Within r²SCAN, L10 PtZn (remark: not checked against measurements) is found to have a Pt s-orbital share of the PDOS at EF of 15 %, a Pt p-orbital share of the PDOS at EF of 13 %, a Pt d-state weight in the summed PDOS at EF of 44 %, a Zn s-orbital share of the PDOS at EF of 14 %, a Zn p-orbital share of the PDOS at EF of 13 % and a Zn d-state weight in the summed PDOS at EF of 2 %.

H₂SO₄-assisted hydrolysis of the Si–N bond in the silicon nitride cluster model Si(NHSiH₃)₃-NH₂ in aqueous solution (3 extra explicit H2O, [preassociated etchant] = 1 M, associative alternative to the lowest-energy path found) was studied in ωB97M-V/SMD//B3LYP-D4 (remark: this method missed its lab check; ωB97M-V's Si-N barriers are far below those from measured etch rates), where its Gibbs free energy barrier at 25 °C (largest rise from the reactants or any preceding minimum) equals 45.6 kJ mol⁻¹.

Within vdW-DF2, atomic N adsorbed on W(110), with half a layer of O in threefold hollows (2×1) (at an adsorbate coverage of 0.88 per square nanometre) (remark: not checked against measurements; a bond of the surface opens) is found to have an E_ads (negative for stable adsorption) of -5.91 eV and an energy of adsorption from half an isolated N₂ molecule of -0.80 eV.

Within ωB97X-D3(BJ), gaseous WI5⁺ (singlet, cation of: tungsten pentaiodide) (remark: a ground state's spin is unsure; the ion may have a lower form) is found to have a q_Hirshfeld(W) of 0.29 e, a least positive Hirshfeld charge at a single I center of 0.03 e and a maximum Hirshfeld partial charge among the I atoms of 0.19 e.

Within harmonic transition-state theory on optB88-vdW//rev-vdW-DF2, the dissociation of adsorbed CCHCHC(CH)CHC into adsorbed CCHCHC(C)CHC and H on Rh(111) (remark: the same calculation in rev-vdW-DF2 missed its lab check on barriers) is found to have a log10 of the forward rate constant in s⁻¹ at 200 °C of 10.2, a log10 of the forward rate constant in s⁻¹ at 300 °C of 10.8, a log10 of the forward rate constant in s⁻¹ at 400 °C of 11.3 and a log₁₀(k_−1/s⁻¹), reverse step, per site with θ = 1 for each reacting adsorbate, T = 300 °C of 8.2.

gaseous SnCl3(NHMe)⁻ (doublet, anion of: trichloro(methylamido)tin) was studied in ωB97X-D3(BJ), where its q_Hirshfeld(Sn) equals 0.37 e, its least positive Hirshfeld charge at a single Cl center equals -0.39 e, its maximum Hirshfeld partial charge among the Cl atoms equals -0.33 e, its Hirshfeld charge on the methylamido ligand equals -0.28 e, its net Hirshfeld spin population at the Sn site equals 0.49 and its lowest Hirshfeld spin population (Nα − Nβ) on one Cl atom equals 0.09.

the gas-phase dissociation GeHMe2Cl → GeHMe2 + Cl was studied in r2SCAN-D4//ωB97X-D3(BJ) (remark: not checked against measurements), where its BDE at 0 K equals 4.33 eV.

Within B2GP-PLYP-D3(BJ)//ωB97X-D3(BJ), the gas-phase EI fragmentation pathway ZnCl(OH) + e⁻ → Zn(OH) + Cl⁺ + 2e⁻ (remark: not checked against measurements) is found to have a thermochemical threshold at 0 K of 17.29 eV.

Within HISS, a Rh-on-Zn substitution (RhZn) in zincite (ZnO) (total magnetic moment 1 μB for q = +2 and 2 μB for q = +1) is found to have a generalised configuration coordinate offset ΔQ between the +2 and +1 charge states of 2.41 amu^½ Å and a maximum atomic displacement between charge states +2 and +1 of 0.24 Å.

Within transition-state theory on r2SCAN-D4//PBE0-D3(BJ), the gas-phase reaction AlH2(iPr) → AlH + C3H8 (remark: not checked against measurements) is found to have a log10 of the high-pressure-limit rate constant in s⁻¹ at 200 °C of -9.9, a log10 of the high-pressure-limit rate constant in s⁻¹ at 300 °C of -6.0 and a log10 of the high-pressure-limit rate constant in s⁻¹ at 400 °C of -3.2.

1/6[112̄](111) slip in Au (Fm3̄m) (3% tensile strain normal to the plane, including the work done against the constant normal stress) was studied in r²SCAN, where its Burgers vector magnitude of the slip equals 1.684 Å.

Within HSE06 on r2SCAN geometries (VASP), N solute atom at an P lattice site, coherent TB on (111), in InP (F4̄3m) (rotation twin, charge state 0, relative to the same site in the bulk) (remark: not checked against measurements) is found to have a relative energy of the site with local hexagonal stacking 1.3 Å from the fault midplane on the cation-face side of -0.016 eV and a site energy at 2.1 Å from the fault center toward the anion face (cubic stacking) of 0.007 eV.

Within r²SCAN, the (103) surface of MoSi₂ (I4/mmm) (C11b structure, 16.2 Å thick slab, relaxed (1×1) surface cell, cleaved at an interlayer spacing of 2.00 Å, mixed Mo–Si termination on both surfaces) (remark: r2SCAN probably overstates the clean faces' magnetism) is found to have a work function Φ of 4.6 eV. Measurements on MoSi2 (I4/mmm) find a work function of 4.5 eV.

zinc blende AlN with In on 16.7% of the cation sites (stress-free, one quasi-random Al40In8N48 cell) was studied in r²SCAN (remark: not checked against measurements), where its energy referenced to the wurtzite polymorph equals 16.2 meV per formula unit.

the gas-phase ion-pair formation e⁻ + HfCpMe → HfCp⁺ + CH3⁻ + e⁻ was studied in PBE0-D3(BJ)//ωB97X-D3(BJ) (remark: not checked against measurements; a ground state's spin is unsure), where its thermochemical threshold at 0 K equals 9.05 eV.

The etch step (*O)Si(OH)3 + H2O(g) → *OH + Si(OH)4(g) (H2O breaking the last Si-O back bond, with a neighbouring group of the surface as the proton's relay; once the site has reacted with 1 H2O) on α-quartz SiO2(0001) with 9.7 geminal silanols per nm² (1.44 nm² cell) was studied in HSE06-D3(BJ)//r2SCAN+rVV10 (remark: r2SCAN+rVV10 missed its lab check on barriers; a higher saddle may lie on the way), where its barrier height ΔE‡ above the adsorbed pre-reaction complex equals 1.86 eV, its relative TS energy (separated reactants = 0) equals 1.22 eV and its reverse activation barrier with respect to the adsorbed final state equals 1.42 eV.